First-principles data

1. bare Mo(110), reaction MoO2Cl2 → MoOCl2* + O* at a full inhibitor layer of 1-hexyne (bound by BuCCH → C6H9* + ½ H2; 5.9 per nm²), 1.54 nm² cell: rev-vdW-DF2//r2SCAN+rVV10 (remark: not checked against measurements; from a constrained structure, not a true saddle; the inhibitors move aside, over an unknown barrier; the top may be a constrained point on the way into the layer) transition-state energy referenced to the reactants at infinite separation 2.37 eV, E_TS(inhibited) − E_TS(uninhibited), each at its best site 7.01 eV
2. clean (100) surface of TiN, inhibitor layer of 1-octanethiol (bound by OctSH → C8H17S* + ½ H2), lateral cell area: 1.78 nm²: r2SCAN+rVV10 (remark: this method missed its lab check on layers' densities and losses) reaction energy per additional molecule on increasing the coverage from 0 to 0.6 nm⁻² -1.99 eV, reaction energy per additional molecule on increasing the coverage from 0.6 to 1.1 nm⁻² -2.21 eV, reaction energy per additional molecule on increasing the coverage from 1.1 to 1.7 nm⁻² -2.08 eV, reaction energy per additional molecule on increasing the coverage from 1.7 to 2.2 nm⁻² -1.58 eV, reaction energy per additional molecule on increasing the coverage from 2.2 to 3.4 nm⁻² -1.86 eV, reaction energy per additional molecule on increasing the coverage from 3.4 to 3.9 nm⁻² -1.08 eV
3. OH-terminated m-HfO2(-111) (terminal OH: 2.3 nm⁻², bridging OH: 2.3 nm⁻²), surface O atom (bonded to H and Hf, and to Zn of the adsorbate; 0.1 Å above the adsorbate-free surface's top heavy atom) beside the adsorbed product of the step O-H* + ZnEt2 → O-ZnEt* + C2H6, surface coverage 0.76 nm⁻²: r2SCAN ΔSCF on r2SCAN+rVV10 geometries (remark: its lab check passed, but had no case like this; the product may have lower forms) O 1s binding energy (referenced to the vacuum level of the adsorbate-free surface, calibrated to one measured line) 536.41 eV, ΔBE(O 1s) vs. the substrate peak 1.21 eV, initial-state contribution to the substrate-referenced oxygen 1s binding-energy shift 0.20 eV, ΔBE_final(O 1s) vs. substrate peak 1.01 eV
4. monoclinic Ga2O3, Cr-for-Ga substitution, 4-coordinate Ga site, mean Ga–O bond length 1.84 Å, spin-only moments 0 μB (charge +3) and 1 μB (charge +2): HISS (remark: such values missed their lab check) full width at half maximum of the emission band at 0 K for electron capture at charge +3 0.60 eV